amorphous InGaZnO_x (In/Ga/Zn molar ratio 3/2/1), In atom (bonded to 6 O; 3.16 Å from the defect) at an O vacancy holding two H (charge 0; as two H on metals; the missing O was bonded to 2 In and 2 Ga; nearest metals Ga at 1.6 Å, Ga at 1.9 Å, In at 2.9 Å, In at 3.4 Å and In at 3.5 Å) by HSE06 on r²SCAN geometries (remark: such values missed their lab check, which had only other elements; a learned potential made the glass; includes a lasting rearrangement of the glass) → ¹¹⁵In quadrupolar coupling constant C_Q -141 MHz
amorphous In-Zn oxide (In:Zn = 5:1), In atom (neighbours O at 2.13, 2.15, 2.16, 2.18, 2.25 and 2.26 Å; nearest metal In at 3.20 Å; 2.8 Å from the defect) at interstitial H (charge +1; as a hydroxyl; nearest metals In at 2.6 Å, In at 2.7 Å, In at 2.8 Å, In at 2.9 Å and In at 3.0 Å) by HSE06 on r²SCAN geometries (remark: such values missed their lab check, which had only other elements; a learned potential made the glass) → ¹¹⁵In quadrupolar coupling constant C_Q -75 MHz, η (EFG) 0.71
amorphous InGaZnO_x (In/Ga/Zn molar ratio 1/2/1), In atom (bonded to 5 O at 2.05 to 2.20 Å), melt-quench model no. 6, without defects by r²SCAN with semicore states (remark: such values missed their lab check, which had only other elements; a learned potential made the glass) → ¹¹⁵In quadrupolar coupling constant C_Q 374 MHz
In₂O₃ (amorphous), In atom (bonded to 6 O; 3.24 Å from the defect) at two interstitial H from a split H2 (charge 0; as one H on metal and a hydroxyl; the metals nearest to either H are In at 1.9 Å, In at 2.1 Å, In at 2.6 Å, In at 2.6 Å and In at 3.1 Å) by LAK on r²SCAN geometries (remark: such values missed their lab check, which had only other elements; a learned potential made the glass; includes a lasting rearrangement of the glass; the sign means little, as η is near 1) → ¹¹⁵In quadrupolar coupling constant C_Q 146 MHz
amorphous In-Ga-Zn oxide (In:Ga:Zn = 4:1:1), In atom (bonded to 6 O; to 7 O without the defect; 2.30 Å from the defect) at an O vacancy (charge +2; the missing O was bonded to 2 In and 1 Ga; nearest metals Ga at 2.2 Å, In at 2.3 Å, In at 2.4 Å, Zn at 3.0 Å and In at 3.0 Å) by LAK on r²SCAN geometries (remark: such values missed their lab check, which had only other elements; a learned potential made the glass; includes a lasting rearrangement of the glass) → ¹¹⁵In quadrupolar coupling constant C_Q -130 MHz
amorphous InGaZnO_x (In/Ga/Zn molar ratio 10/1/1), In atom (bonded to 6 O; 3.65 Å from the defect) at an O vacancy with one H 3.3 Å away (charge -1; as H on metal; the missing O was bonded to 2 Ga and 1 Zn; the metals nearest to the vacant site are Ga at 1.6 Å, In at 2.0 Å, Ga at 2.2 Å, Zn at 3.3 Å and In at 3.7 Å) by r2SCAN (remark: such values missed their lab check, which had only other elements; a learned potential made the glass; it may ionize in a larger cell; metals trap two of the electrons, and in HSE06 such forms are almost never as stable as charge +1; includes a lasting rearrangement of the glass) → ¹¹⁵In quadrupolar coupling constant C_Q 284 MHz, η (EFG) 0.22
amorphous In-Ga oxide (In:Ga = 2:1), In atom (bonded to 5 O; 3.64 Å from the defect) at an O vacancy (charge +2; the missing O was bonded to 2 In and 1 Ga; nearest metals Ga at 2.1 Å, In at 2.3 Å, In at 2.4 Å, In at 3.4 Å and In at 3.6 Å) by LAK on r²SCAN geometries (remark: such values missed their lab check, which had only other elements; a learned potential made the glass) → ¹¹⁵In quadrupolar coupling constant C_Q -268 MHz
amorphous InZnO_x (In/Zn = 1/1), In atom (bonded to 6 O; 2.73 Å from the defect) at an O vacancy with one H 2.2 Å away (charge -1; as H on metal; the missing O was bonded to 2 In and 1 Zn; the metals nearest to the vacant site are In at 1.6 Å, In at 1.8 Å, Zn at 2.3 Å, In at 3.2 Å and In at 3.3 Å) by HSE06 on r²SCAN geometries (remark: such values missed their lab check, which had only other elements; a learned potential made the glass; the structure isn't a minimum in HSE06; it may ionize in a larger cell; metals trap two of the electrons, and in HSE06 such forms are almost never as stable as charge +1) → ¹¹⁵In quadrupolar coupling constant C_Q 107 MHz
amorphous InZnO_x (In/Zn = 2/1), In atom (bonded to 5 O; to 6 O without the defect; 2.36 Å from the defect) at an O vacancy (charge 0; the missing O was bonded to 3 In; nearest metals In at 1.6 Å, In at 2.0 Å, In at 2.4 Å, Zn at 3.1 Å and In at 3.5 Å) by LAK on r²SCAN geometries (remark: such values missed their lab check, which had only other elements; a learned potential made the glass) → ¹¹⁵In quadrupolar coupling constant C_Q -228 MHz
amorphous InGaZnO_x (In/Ga/Zn molar ratio 5/1/6), In atom (bonded to 5 O; 2.89 Å from the defect) at an O vacancy (charge 0; the missing O was bonded to 3 In and 1 Zn; nearest metals Zn at 1.6 Å, In at 2.1 Å, In at 2.3 Å, In at 2.8 Å and In at 2.9 Å) by r2SCAN (remark: such values missed their lab check, which had only other elements; a learned potential made the glass) → ¹¹⁵In quadrupolar coupling constant C_Q -155 MHz, η (EFG) 0.86
amorphous In-Zn oxide (In:Zn = 1:2), In atom (bonded to 5 O; 3.67 Å from the defect) at interstitial H (charge +1; as a hydroxyl; nearest metals Zn at 2.2 Å, In at 2.5 Å, In at 2.7 Å, Zn at 2.8 Å and Zn at 2.9 Å) by HSE06 on r²SCAN geometries (remark: such values missed their lab check, which had only other elements; a learned potential made the glass) → ¹¹⁵In quadrupolar coupling constant C_Q -179 MHz
amorphous InGaO_x (In/Ga = 3/1), In atom (bonded to 6 O; to 5 O without the defect; 3.26 Å from the defect) at an O vacancy (charge +2; the missing O was bonded to 3 In and 1 Ga; nearest metals In at 2.2 Å, Ga at 2.2 Å, In at 2.3 Å, In at 2.5 Å and In at 3.3 Å) by r2SCAN (remark: such values missed their lab check, which had only other elements; a learned potential made the glass; the structure isn't a minimum in HSE06; the sign means little, as η is near 1) → ¹¹⁵In quadrupolar coupling constant C_Q -221 MHz, η (EFG) 0.97
amorphous In-Ga oxide (In:Ga = 1:1), In atom (bonded to 5 O; 3.94 Å from the defect) at interstitial H (charge -1; as H on metal; nearest metals Ga at 1.6 Å, In at 2.0 Å, Ga at 2.7 Å, In at 2.7 Å and Ga at 3.3 Å) by r2SCAN (remark: such values missed their lab check, which had only other elements; a learned potential made the glass; usually not the lowest form at this charge) → ¹¹⁵In quadrupolar coupling constant C_Q -240 MHz, η (EFG) 0.43
amorphous In-Ga-Zn oxide (In:Ga:Zn = 2:3:1), In atom (bonded to 4 O; 2.88 Å from the defect) at interstitial H (charge -1; as H on metal; nearest metals Ga at 1.5 Å, Ga at 2.5 Å, Ga at 2.7 Å, In at 2.9 Å and In at 3.2 Å) by r2SCAN (remark: such values missed their lab check, which had only other elements; a learned potential made the glass; usually not the lowest form at this charge) → ¹¹⁵In quadrupolar coupling constant C_Q 282 MHz, η (EFG) 0.57
amorphous InGaZnO_x (In/Ga/Zn molar ratio 2/1/1), In atom (bonded to 6 O; 3.72 Å from the defect) at an O vacancy with one H 2.1 Å away (charge -1; as H on metal; the missing O was bonded to 2 In and 1 Ga; the metals nearest to the vacant site are Ga at 1.5 Å, In at 1.7 Å, In at 2.3 Å, Ga at 3.8 Å and In at 3.9 Å) by r2SCAN (remark: such values missed their lab check, which had only other elements; a learned potential made the glass; metals trap two of the electrons, and in HSE06 such forms are almost never as stable as charge +1) → ¹¹⁵In quadrupolar coupling constant C_Q 234 MHz, η (EFG) 0.31
amorphous In-Ga-Zn oxide (In:Ga:Zn = 5:1:3), In atom (bonded to 5 O at 2.03 to 2.24 Å), defect-free, quenched sample 6 by r²SCAN with semicore states (remark: such values missed their lab check, which had only other elements; a learned potential made the glass) → ¹¹⁵In quadrupolar coupling constant C_Q -346 MHz